DFT results

HfO2, (100) film, about 9 Å thick, with Sn for the outermost Hf / HSE06@PBE / conduction band minimum below the vacuum level: 4.81 eV
cadmoselite (CdSe), (11-20) slab, 4.3 Å film / PBE (remark: doubtful: it includes the strain energy of another functional's geometry) / surface energy γ: 0.20 J m⁻²
anatase-type SnO₂, (001) slab, 10.4 Å film / LAK / ionisation energy: 6.64 eV; vs measured: SnO2 (P42/mnm): ionisation energy = 7.9 eV
WSeTe [Imm2, no. 44], 2D slab, 1 layer / LDA / ionisation energy: 5.12 eV
As3SbSeTe5 [P1], P substituting for Te (site 4 of 5), 1 in 15 / PBEsol / substitution energy: 0.73 eV
zinc-blende AlAs [F-43m], (110) surface, 4.0 Å film / PET-MAD-S 1.6 (machine-learned potential) / surface energy γ: 0.67 J m⁻²
NaLiGe2Si2N6 [Cm] / PBE / V/N: 11.3 Å³/atom
GaB3As4 [P-43m] / HSE06@PBE / calculated band gap Eg: 1.12 eV
Sc₃YAl₂N₆ [C2, no. 5] / PBEsol (remark: doubtful: it includes the strain energy of another functional's geometry) / enthalpy of formation: -1.66 eV/atom
Ag2GaAlO4 [P-3m1] / PBE / lowest zone-centre optic mode frequency (negative when imaginary): 45.51 cm⁻¹ / mean clamped-ion dielectric constant: 5.944 / direction-averaged n(0): 2.438 / birefringence Δn (ne − no): -0.085
ordered In₀.₅Al₀.₅As₀.₅Sb₀.₅ [R3m, no. 160] / PET-OMat-S (machine-learned potential) / V/N: 29.8 Å³/atom
PdNiSeTe [P3m1, no. 156], (11-20) slab, 4.0 Å film / PBE / work function: 4.52 eV
Sn2S3Se [Cm] / rev-vdW-DF2 / V/N: 23.9 Å³/atom
pyrite-type RuSe₂ / PET-OMat-S (machine-learned potential) / highest zone-center phonon frequency of the computed cell: 266.9 cm⁻¹
B2 LiPd, (110) slab, 4.2 Å film / PBEsol / average nearest-neighbor distance: 2.614 Å / extent of the slab's atomic coordinates along the surface normal: 2.806 Å / shortest nearest-neighbor distance: 2.614 Å
ordered Sn₀.₂₅Ge₀.₁₂₅Si₀.₆₂₅ [R3m, no. 160], Al substituting for Si (next to 4 Si), 1 in 20 / r2SCAN / a: 4.072 Å / c-axis length: 40.12 Å / average bond length at the dopant site (4 nearest neighbors): 2.464 Å / ΔV/V (per-atom volumes): 0.613 %
W3MoSe4Te2S2 [Pm] / r2SCAN+rVV10 / average electron effective mass: 0.55 m0
Heusler Ni₂MnSn, (110) slab, 8.6 Å film / PBE / average nearest-neighbor distance: 2.541 Å / extent of the slab's atomic coordinates along the surface normal: 7.022 Å / shortest nearest-neighbor distance: 2.490 Å
ordered SnSSe₀.₅Te₀.₅ [P3m1, no. 156], neutral Te vacancy, 24-atom cell, from the pure elements / PBE+D3 / defect formation energy: 0.45 eV
ScYO₃ [R3c, no. 161] / LDA / enthalpy of formation: -3.96 eV/atom
Cs₂Tl₂Cl₃F₃ [R3m, no. 160], neutral Cs vacancy (12-fold site), 30-atom cell / r2SCAN (remark: doubtful: the moment doesn't fit the electron count, so bands are partly filled on this k-mesh) / cell spin magnetic moment: 0.778 μ_B / largest local magnetic moment (spin contribution): 0.144 μ_B
Sc₃GaIn₂N₆ [Pm, no. 6] / PBEsol (remark: doubtful: the cell and its end members may not have kept one structure) / formation energy referenced to the P21/m phases of Sc₂InN₃ and Ga₂InN₃: 31.04 meV per atom
η-AuSn₄ [Ccce, no. 68], (110) slab, 5.8 Å film / PBEsol (remark: doubtful) / near-Fermi-level density of states (DOS, window half-width ≈ 0.2 eV): 0.461 states/eV per atom
PbSiGe₂ [R3m, no. 160] / PBE / V/N: 27.3 Å³/atom